DFT results

Task: estimate the HISS+SOC result for the (110) surface of tetragonal ZnPdNbTi in P4mm (film 5.9 angstroms in thickness).
Answer: D(E) averaged from about 0.2 eV below to about 0.2 eV above EF 0.554 states/eV per atom

Task: estimate the r²SCAN result for tetragonal Al5Ni2Co3 in P4/mmm.
Answer: D(E) averaged from about 0.2 eV below to about 0.2 eV above EF 0.395 states/eV per atom

Q: What does r²SCAN+SOC give for the (0001) surface of rhombohedral Cu2IrMg4 in R-3m (film 14.1 angstroms in thickness)?
A: The D(E) averaged from about 0.2 eV below to about 0.2 eV above EF is 0.527 states/eV per atom.

Task: estimate the PBEsol result for the (100) surface of tetragonal In5Ni2Zr in I4/mmm (film 6.5 angstroms in thickness).
Answer: D(E) averaged from about 0.2 eV below to about 0.2 eV above EF 0.592 states/eV per atom

Q: What does r²SCAN give for the (010) surface of La8CuSn2 in P-1 (6.4 Å film)?
A: The D(E) averaged from about 0.2 eV below to about 0.2 eV above EF is 0.862 states/eV per atom.

Task: estimate the LDA result for the (001) surface of WCr in P4/nmm (6.0 Å film).
Answer: D(E) averaged from about 0.2 eV below to about 0.2 eV above EF 1.345 states/eV per atom

Q: What does HSE06 give for a (010)-oriented slab of AgPt5Ca6 (approx. thickness: 7 Å, orientation: {110} (parent cubic basis), substitution: Mg for outermost Ca) (remark: doubtful)?
A: The D(E) averaged from about 0.2 eV below to about 0.2 eV above EF is 0.295 states/eV per atom.

Q: What does PBEsol give for the (11-20) surface of rhombohedral RuLiO3 in R3c (film 7.5 angstroms in thickness)?
A: The D(E) averaged from about 0.2 eV below to about 0.2 eV above EF is 0.528 states/eV per atom.